Task: estimate the DFT (r2SCAN) result for Y<sub>3</sub>Ru<sub>4</sub>Ge<sub>13</sub> [Pm-3n].
Answer: electrons per atom (filled shells, Y 4d) 2.1, band centre from the Fermi level (filled shells, Y 4d) -3.01 eV, electrons per atom (filled shells, Ru 4d) 7.5, band centre from the Fermi level (filled shells, Ru 4d) -2.62 eV, electrons per atom (filled shells, Ge 4s) 1.4 and band centre from the Fermi level (filled shells, Ge 4s) -8.39 eV

Q: What does DFT (r2SCAN) give for NaCa<sub>4</sub>F<sub>10</sub> [C2/m]?
A: The electrons per atom (filled shells, F 2p) is 5.7 and the band centre from the valence band top (filled shells, F 2p) is -1.27 eV.